Computed values

Compound & Space group & Theory & Result \\
\hline
SnSi4C5 & I-4 & r2SCAN & wavenumber of the lowest-lying optical phonon at the Brillouin zone centre (negative if imaginary) 232.9 cm⁻¹; average electronic part of the relative permittivity 7.189; n_avg (long-wavelength limit, mean over directions) 2.681; ne − no 0.012 \\
Pt1 Zn1 Zr4 & No. 12 & WC & density of electronic states g(E) within roughly 0.2 eV on either side of the Fermi level 0.700 states/eV per atom \\